- 2H-aluminum nitride, complex formed by Al-site Zr and N-site O ($\mathrm{Zr_{Al}}$–$\mathrm{O_{N}}$), charge +1, spin 1/2, about Cs symmetry, nucleus: Al with 4 N at 1.86 to 1.93 Å, 2.95 Å from the atom with the most spin, mean of 2 alike: HSE06 (remark: the isotropic part lacks core polarization) aluminum-27 A-tensor principal value closest to zero 5.22 MHz, aluminum-27 A-tensor principal value ranked second by magnitude 6.12 MHz, ²⁷Al principal hyperfine constant A$_{ii}$ (largest in magnitude) 7.02 MHz
- θ-aluminum oxide (C2/m), complex formed by Al-site Mg and Al-site Hf ($\mathrm{Mg_{Al}}$–$\mathrm{Hf_{Al}}$), charge -1, spin 1/2, on the Al site with 6 O at a mean 1.93 Å and the Al site with 6 O at a mean 1.93 Å, about C1 symmetry, nucleus: Al with 4 O at 1.75 to 1.79 Å, 3.0 Å from the atom with the most spin: HSE06 (remark: the isotropic part lacks core polarization) aluminum-27 A-tensor principal value closest to zero 10.4 MHz, aluminum-27 A-tensor principal value ranked second by magnitude 11.4 MHz, ²⁷Al principal hyperfine constant A$_{ii}$ (largest in magnitude) 29.3 MHz